Benchmark for Er3Ni6Al2 (Im-3m)

Lattice constant a. Calculations give 8.849 Å with PBE. Measurements give 8.88 Å (Ce3Ni6Si2 type).